Calculated properties

crystal; case; theory; Seebeck coefficient (1e+18 cm⁻³ doping, 300 K) [μV/K]; Seebeck coefficient (1e+19 cm⁻³ doping, 300 K) [μV/K]; Seebeck coefficient (1e+20 cm⁻³ doping, 300 K) [μV/K]; Seebeck coefficient (1e+21 cm⁻³ doping, 300 K) [μV/K]
CdI2-type magnesium iodide; hole transport; HSE06 + spin-orbit coupling; 563; 367; 190; 60